Computed values

Ni replacing Si at the (101) twin boundary in NiSi with the MnP structure, interface area per antisite atom A = 1.01 nm²
functional: RPBE
remark: not checked against measurements; the antisite atom relaxes over 1 Å off that site
min E$_{seg}$ vs. substitutional solute in bulk NiSi (E$_{seg}$ < 0: segregation favored): -0.26 eV